Calculated properties

When trigonal Ga2Be2ScLu (P3m1, trigonal) is calculated with r²SCAN, the shear elastic modulus is 85.2 GPa and the Young's modulus is 196 GPa.